Calculated properties

| Formula | Space group | Case | Theory | Remark | Result |
|---|---|---|---|---|---|
| Nb | Im-3m | interstitial P | RPBE + defect scattering theory | - | specific residual resistivity (dilute limit) 8.59 μΩ cm per at.% |
| CdTe | F$\bar{4}$3m, #216 | fully relaxed (111)[11$\bar{2}$] shear deformation | r2SCAN meta-GGA | - | d(Cd–Te) of the most stretched bond at shear strain γ = 54.2% 2.978 Å; d(Cd–Te) of the most stretched bond at shear strain γ = 56% 2.985 Å |
| gas-phase dissociative electron attachment e⁻ + WPhF5 → WPhF4 + F⁻ | - | - | r²SCAN-D4//ωB97X-D3(BJ) | not checked against measurements | 0 K thermochemical limit for the reaction 1.16 eV |
| aqueous cleavage of the Si-O bond of Si(OPO(OH)2)(OSiH3)2-OSiH3 (a cluster model of SiO2) by HF2⁻ | - | associative alternative to the lowest reaction path identified, at 1 M etchant with 3 more explicit waters | ωB97M-V/SMD//B3LYP-D4 | this method missed its lab check | effective activation Gibbs energy at 25 °C (maximum rise above the lowest preceding minimum, reactants included) 27.1 kJ mol⁻¹ |
| the gas-phase dissociative ionization e⁻ + AlCl(AsH3) → Al(AsH3) + Cl⁺ + 2 e⁻ | - | - | PBE0-D3(BJ)//ωB97X-D3(BJ) | not checked against measurements | 0 K thermochemical limit for the reaction 17.87 eV |
| polar orthorhombic (Pca21) Hf$_{0.5}$Zr$_{0.5}$O$_2$ with Ge on 6.25% of the cation sites | - | coherent with the (111) plane of the polar phase at +1% biaxial strain, in its own most stable orientation, one SQS supercell (Hf$_{15}$Zr$_{15}$Ge$_2$O$_{64}$) | HSE06 on r²SCAN+rVV10 geometries | not checked against measurements | computed energy band gap (counting any defect levels) 5.6 eV |
| NH$_2$/H-terminated AlN(10$\bar{1}$0), with one NH$_2$ per surface Al and one H per surface N | - | reaction N-H* + ZnEt2 → N-ZnEt* + C2H6 (first ligand exchange), surface cell area 0.93 nm² | HSE06-D3(BJ)//r²SCAN+rVV10 | r2SCAN+rVV10 missed its lab check on barriers | activation barrier from the adsorbed state 0.60 eV; E$_{TS}$ relative to separated reactants -0.22 eV; energy barrier of the reverse surface reaction, from adsorbed products 1.67 eV; max(E$_j$ − E$_i$) over all states i and later states j of the reaction path, including the desorbed state 0.60 eV |
| (101)-oriented α-cristobalite SiO$_2$ with a single-silanol surface concentration of 4.9 × 10¹⁴ cm⁻² | - | C atom (in C2F3O2; bonded to 2 O and C) of the adsorbed product of the step OH* + CF3COOH → O2CCF3* + H2O, adsorbed at an areal density of 0.61/nm² | r²SCAN ΔSCF on r²SCAN+rVV10 geometries | its lab check passed, but had no case like this; the product may have lower forms; less sure, as electrons probably drifted into a level that the hole pulls down | C 1s binding energy (referenced to the vacuum level of the adsorbate-free surface, calibrated to one measured line) 295.60 eV |
| gas-phase abstraction reaction of H atoms with MoO$_2$Br$_2$ to give MoO$_2$Br and HBr | - | - | ωB97M-V//ωB97X-D3(BJ) | this method missed its lab check on activation energies; a far lower saddle may exist | enthalpy of activation at 298 K (doublet pathway, from separated reactants) 28.7 kJ mol⁻¹ |
| amorphous In-Ga mixed oxide with a molar In-to-Ga ratio of 1:1 | - | In atom (bonded to 5 O; 3.17 Å from the defect) at interstitial H (charge -1; as a hydroxyl; nearest metals Ga at 2.5 Å, In at 2.6 Å, Ga at 2.8 Å, In at 3.2 Å and In at 3.3 Å) | r2SCAN meta-GGA | such values missed their lab check, which had only other elements; a learned potential made the glass; metals trap two of the electrons, and in HSE06 such forms are almost never as stable as charge +1 | ¹¹⁵In NMR quadrupolar coupling parameter C_Q -188 MHz; EFG asymmetry parameter η 0.83 |
| gas-phase reaction MnCp(vtms)(CO)2 → MnCp(CO)2 + SiMe3(vinyl) | - | vtms: vinyltrimethylsilane | a collision-limit estimate on r²SCAN-D4//PBE0-D3(BJ) | not checked against measurements; a ground state's spin is unsure | maximum possible log10 k∞ at 200 °C, k∞ in s⁻¹ 5.0; maximum possible log10 k∞ at 300 °C, k∞ in s⁻¹ 7.8; maximum possible log10 k∞ at 400 °C, k∞ in s⁻¹ 9.8 |
| α-Al$_2$O$_3$ | - | Ge$_{Al}$, charge +1, atom: O with 1 Ge at 1.85 Å and 3 Al at 1.89 to 2.02 Å, 1.8 Å from the defect | r2SCAN meta-GGA | - | ground-state partial charge on oxygen from Bader analysis -1.54 e; defect-induced change in the Bader charge on oxygen 0.14 e |
| gas-phase reaction Ru(PhEt)(chd) → Ru(chd) + PhEt | - | PhEt: ethylbenzene, chd: 1,3-cyclohexadiene | ωB97M-V//PBE0-D3(BJ) | not checked against measurements; unsure, as CCSD(T) disagrees | molar reaction enthalpy at 298 K 306.7 kJ mol⁻¹ |
| SiH4 adsorbed on bare W(110) | - | coverage 0.88 per nm², reacted: split into SiH3 (on W) and H (on W), 1 Si-H bond opened | rev-vdW-DF2 | the same calculation in r2SCAN+rVV10 missed its lab check; other products may be lower | E$_{ads}$ for reactive adsorption from the gas phase (negative if exothermic) -3.06 eV |
| gas-phase electron-impact dissociative ionization IrH(PF$_3$)$_3$ + e⁻ → PF$_3$⁺ + IrH(PF$_3$)$_2$ + 2e⁻ | - | - | ωB97M-V//ωB97X-D3(BJ) | not checked against measurements | 0 K thermochemical limit for the reaction 13.55 eV |
| YMgZn | P-62m | r2SCAN structure | DFT (PBEsol) | - | v$_F$ (Fermi-surface average) 3.53 ×10⁵ m/s |
| gaseous MoHF4⁺ | - | rearranged, cation of: tetrafluorohydridomolybdenum | ωB97M-V//ωB97X-D3(BJ) | spin-contaminated; lacks the spin-orbit correction | multiplicity of the most stable spin state 1 |
| wurtzite AlN with Ca on 16.7% of the cation sites and Zr on 16.7% of the cation sites | - | (0001) film at +1% biaxial strain, one quasi-random Al32Ca8Zr8N48 cell, single domain | DFT (PBEsol) | not checked against measurements | elastic stiffness coefficient c11 (Voigt notation) 247 GPa; elastic stiffness coefficient c12 (Voigt notation) 124 GPa; elastic stiffness coefficient c13 (Voigt notation) 111 GPa; elastic stiffness coefficient c33 (Voigt notation) 183 GPa; elastic stiffness coefficient c44 (Voigt notation) 81 GPa |
| cubic diamond (C) | - | Ni$_{C}$, total magnetization (μB): 3 for q = -1, 2 for q = -2 | DD-r²SCAN | the carrier changes its orbital on the way; from an extrapolated curve; such barriers missed their lab check, and real ones can be far lower | classical activation energy for electron capture at charge -1, from the CC diagram 0.37 eV |
| reaction CoH$_2$Cl(g) + e⁻ → CoH$_2$⁻(g) + Cl(g) | - | - | CCSD(T)//ωB97X-D3(BJ) | not checked against measurements; some of this molecule's thresholds have a large triples correction; a ground state's spin is unsure; a species has a lower, rearranged form | 0 K thermochemical limit for the reaction 1.24 eV |
| antipolar orthorhombic (Pbca) ZrO2 with Si on 12.5% of the cation sites, with the dopants filling adjacent cation planes in turn, normal to the polar phase's a axis | - | no applied stress or strain, modeled with a Zr$_{28}$Si$_4$O$_{64}$ cell | r²SCAN+rVV10 | - | mean Si charge state from Bader partitioning, positive for electron loss 3.29 e; mean Zr charge state from Bader partitioning, positive for electron loss 2.69 e; mean O charge state from Bader partitioning, positive for electron loss -1.38 e |
| fluorite-type PtAl$_2$ | - | geometry optimized at the r²SCAN level | r2SCAN meta-GGA | - | v$_F$ (Fermi-surface average) 11.2 ×10⁵ m/s |
| ion-pair production in the gas phase (e + RhI(CO)$_2$ → Rh(CO)$_2$⁺ + I⁻ + e) | - | - | B2GP-PLYP-D3(BJ)//ωB97X-D3(BJ) | not checked against measurements; a ground state's spin is unsure | 0 K thermochemical limit for the reaction 7.74 eV |
| bare CoSi2(111), ending in a Si-Co-Si trilayer | - | surface Si atom (bonded to Co and Si, and to 2 O of the adsorbate; 0.4 Å above the adsorbate-free surface's top heavy atom) beside reacted O3 (split into 2 × O (on Si) and O (on Co and Si)), coverage 0.91 per nm² | PBEsol ΔSCF on r²SCAN+rVV10 geometries | its lab check passed, but had no case like this; other products may be lower | Si 2p3/2 binding energy (referenced to the Fermi level, calibrated to one measured line) 100.54 eV; Si 2p3/2 binding energy shift relative to the substrate peak 0.96 eV |